Task: estimate the CCSD(T)//ωB97X-D3(BJ) result for the gas-phase ion-pair formation e⁻ + AlH(iBu) → AlH⁻ + iBu⁺ (rearranged) + e⁻ (remark: not checked against measurements).
Answer: thermochemical threshold E_th(0 K) 8.14 eV